r2SCAN ΔSCF on r2SCAN+rVV10 geometries gives a surface Rh atom (bonded to 9 Rh, and to Cl of the adsorbate; level with the adsorbate-free surface's top heavy atom; one of 3 alike) beside reacted SiMe3Cl (split into C2H6Si (on Rh), CH3 (on Rh) and Cl (on Rh)) on pristine Rh(111) (coverage 1.01 per nm²) (remark: its lab check passed, but had no case like this; other products may be lower) a Rh 3d5/2 binding energy (referenced to the Fermi level, calibrated to one measured line) of 306.86 eV, a Rh 3d5/2 relative binding energy (substrate line set to zero) of -0.36 eV, an initial-state contribution to the Rh 3d5/2 core-level shift relative to the substrate peak of -0.41 eV and a final-state relaxation term in BE(Rh 3d5/2) − BE(substrate Rh 3d5/2) of 0.05 eV.
ωB97X-D3(BJ) predicts that the activated complex of the gas-phase reaction in which SiH$_{2}$Cl$_{2}$ silylates ZrCl$_{4}$ to yield Zr(SiHCl$_{2}$)Cl$_{3}$ and HCl (singlet path) has a r(H–Cl) for the bond being formed of 1.40 angstrom and a Mayer bond index for the forming H-Cl bond of 0.63.
r2SCAN with HSE06 band edges predicts that a ruthenium-on-hafnium substitution in o-hafnium oxide [Pca2$_{1}$, No. 29] (in the growth that favours it most, with chemical potentials relative to the elements of 0 eV for Ru and -7.76 eV for Hf) (remark: not checked against measurements) has a defect formation energy of the +3 charge state for E$_{F}$ at the valence band edge of -1.68 eV, a defect formation energy of the +2 charge state for E$_{F}$ at the valence band edge of -1.40 eV, a defect formation energy of the +1 charge state for E$_{F}$ at the valence band edge of -0.52 eV, a defect formation energy of the 0 charge state for E$_{F}$ at the valence band edge of 1.59 eV, a defect formation energy of the -1 charge state for E$_{F}$ at the valence band edge of 4.39 eV and a defect formation energy of the -2 charge state for E$_{F}$ at the valence band edge of 8.24 eV.
r2SCAN meta-GGA gives a nickel vacancy defect in CaF2-type nickel disilicide (remark: not checked against measurements) an Ω$_{rel}$ of -5.6 Å3, a rate of change of formation energy with (001) in-plane biaxial tensile strain of 35 meV/% and a strain coefficient of the formation energy for uniaxial stress along [100], tension positive of 10 meV/%.
r2SCAN on r2SCAN+rVV10 geometries gives a T-phase (P42/nmc) Hf$_{0.5}$Zr$_{0.5}$O$_{2}$ (101) film with 3 layers of metal ions and vacuum on both sides (indexed on a 3.6 × 3.6 × 5.2 Å cell, Hf and Zr in alternate planes, with 4 H2O taken up on each face per 45 Å² cell) (remark: not checked against measurements) an energy of the uncleaved crystal above the bulk monoclinic phase (space group P21/c) of 114.1 meV per cation.
r2SCAN ΔSCF on r2SCAN+rVV10 geometries predicts that a Si atom (in a molecule with no bond to the surface; bonded to 2 H and 2 N) of intact adsorbed SiH2(NEt2)2 on amorphous SiO$_{2}$ with 4.1 Si-CH$_{3}$ groups/nm² (coverage 0.69 per nm²) (remark: not checked against measurements; one small patch, and a learned potential made the glass) has a core-level Si 2p3/2 binding-energy shift (relative to Si bonded to 2 H and 2 N in gaseous SiH2(NEt2)2) of -0.78 eV, an initial-state part of the Si 2p3/2 shift (relative to Si bonded to 2 H and 2 N in gaseous SiH2(NEt2)2) of -0.21 eV and a final-state (screening) part of the Si 2p3/2 shift (relative to Si bonded to 2 H and 2 N in gaseous SiH2(NEt2)2) of -0.57 eV.
ωB97M-V//ωB97X-D3(BJ) predicts that the pre-reaction complex of the gas-phase protolysis WOF$_{4}$ + HCOOH → WO(HCOO)F$_{3}$ + HF (singlet) (remark: not checked against measurements) has an enthalpy relative to the separated reactants at 298 K of -88.1 kJ/mol.
r2SCAN with half a core hole gives an O atom (of a hydroxyl; neighbours Ga at 1.99 Å (which has 4 O), In at 2.24 Å (6 O), In at 2.25 Å (6 O); H at 0.988 Å; 0.99 Å from the defect) at interstitial H (charge +1; as a hydroxyl; nearest metals In at 2.6 Å, Ga at 2.6 Å, In at 2.7 Å, Ga at 2.7 Å and Ga at 3.0 Å) in amorphous In-Ga-Zn oxide (In:Ga:Zn = 2:2:1) (remark: such values missed their lab check; a learned potential made the glass) an O K-edge absorption onset shift relative to the same atom without the defect of 2.29 eV and a centre-of-gravity shift of the O K-edge absorption spectrum with respect to the same atom in the defect-free cell of 1.32 eV.
ωB97M-V//ωB97X-D3(BJ) gives the gas-phase dissociative electron attachment e⁻ + TiOI → TiO⁻ + I (remark: not checked against measurements) a thermochemical threshold at 0 K of 2.07 eV.
r2SCAN+rVV10 predicts that the reaction MoCl5 → MoCl4* + Cl* at a full inhibitor layer of acetic acid (bound by AcOH → C2H3O2* + ½ H2; 7.6 per nm²) on bare Ru(0001) surface (1.57 nm² cell) (remark: the inhibitors move aside, over an unknown barrier) has a reacting Mo–Cl bond distance at the saddle point of 3.91 angstrom and a reacting Cl–Ru bond distance at the saddle point of 3.39 angstrom.
optB86b-vdW predicts that the AbbA CbA structure of the antiparallel (AP) bilayer with SnS$_{2}$ above GaSe (sites lettered from the bottom, anions in capitals, strained to a common lattice) (remark: not checked against measurements; sensitive to the choice of valence shells) has a total energy relative to the AbbA BaC-stacked bilayer of -3.94 meV per unit cell and a vertical separation between the closest atomic planes of neighboring layers of 3.037 angstrom.
transition-state theory on RPBE with r2SCAN+rVV10's prefactor predicts that a single Ir adatom at an A-type step on Ir(111) with 50% Si in the edge row, at every other site (remark: the same calculation in r2SCAN+rVV10 missed its lab check on barriers; the added element's arrangement is assumed; the prefactor is assumed, and may be tenfold off; only a scale, as the barrier is under 3 kT) has a k$_{ex}$,down per path (T = 100 °C) of 1.8e+11 s⁻¹, a k$_{ex}$,down per path (T = 250 °C) of 4.1e+11 s⁻¹ and a k$_{ex}$,down per path (T = 400 °C) of 6.5e+11 s⁻¹.
r2SCAN + Boltzmann transport with electron-phonon scattering gives gamma-MoC [P-6m2] (remark: this method missed its lab check) a phonon-limited electrical resistivity along a at 295 K of 7.60 μΩ cm, a c-axis phonon-limited resistivity at 295 K of 9.85 μΩ cm, a 295 K lattice-scattering resistivity ρ$_{ph}$ (harmonic mean over the three principal axes) of 8.23 μΩ cm and an electron mean free path λ at 295 K, from the ρλ product and the phonon-limited resistivity of 21.0 nm.
PBE0-D3(BJ) gives the gas-phase reaction V(NEt2)4 + H2O → V(NEt2)3(OH) + HNEt2 (remark: not checked against measurements; the barrier from the reactants' complex may be much higher) a one-step enthalpic barrier at 298 K, measured from the isolated reactants of 27.6 kJ/mol and a single-step activation entropy from isolated reactants at T = 298 K, p = 1 bar of -179 J/(mol K).
one-shot HSE06 on r2SCAN+rVV10 orbitals and geometries predicts that a free-standing (-201) film of 6 cation layers cut from β (C2/m) Ga2O3 (indexed on a 12.2 × 3.0 × 5.8 Å cell, 2×1 cell, with 4 H2O taken up on each face per 45 Å² cell) (remark: not checked against measurements; some molecules are loosely bound and turn easily; sensitive to the arrangement of H) has an IP − IP_bare (each from the bulk valence band edge and averaged over both faces) of -1.22 eV.
ωB97M-V//r2SCAN+rVV10 gives the reaction N-H* + HfCpCl3 → N-Hf(C5H5)Cl2* + HCl (HfCpCl3 = trichloro(cyclopentadienyl)hafnium) at a full inhibitor layer of acetylacetone (enol) (bound by Hacac + NH2* → C5H7O2* + NH3; 3.4 per nm²), less one molecule per cell, on amorphous Si$_{3}$N$_{4}$ surface with 4.3 NH$_{2}$ nm⁻² and 4.3 NH nm⁻² (1.16 nm² cell) (remark: not checked against measurements; its edge-sharing tetrahedra may be unusually reactive; one patch of a glass that a learned potential made; the separated products may be too high; the slab has a lower form) a ΔE$_{r}$ for non-interacting reactants going to non-interacting products of 1.05 eV.